Computed values

According to DFT (PBE), β-Li3Sb has a VRH shear modulus G of 25.53 GPa, a Hill Young's modulus EH of 60.94 GPa, a second-order elastic constant C11 of 46.10 GPa, a second-order elastic constant C12 of 26.63 GPa and a second-order elastic constant C44 of 47.57 GPa. At the MACE-MPA-0 (machine-learned potential) level, W3Ta2N5 [Cm, monoclinic] shows a VRH shear modulus G of 141.2 GPa, a Hill Young's modulus EH of 377.0 GPa, a Poisson's ratio (Voigt–Reuss–Hill average) of 0.335, a polycrystalline P-wave velocity of 5.990 km/s, a polycrystalline shear wave velocity of 2.983 km/s and an elastic Debye temperature θD of 458.1 K. At the PET-MAD-S 1.6 (machine-learned potential) level, PbSi3C2Ge2 [P3m1, trigonal] shows a VRH shear modulus G of 45.63 GPa, a Hill Young's modulus EH of 116.8 GPa, a second-order elastic constant C11 of 158.5 GPa, a second-order elastic constant C12 of 59.47 GPa, a second-order elastic constant C13 of 44.50 GPa and a second-order elastic constant C33 of 180.5 GPa. According to PET-OMAD-S (machine-learned potential), Zr3Hf3N4 [C2/m, monoclinic] has a VRH shear modulus G of 99.62 GPa, a Hill Young's modulus EH of 254.0 GPa, a Poisson's ratio (Voigt–Reuss–Hill average) of 0.275, a polycrystalline P-wave velocity of 5.567 km/s, a polycrystalline shear wave velocity of 3.102 km/s and an elastic Debye temperature θD of 427.9 K.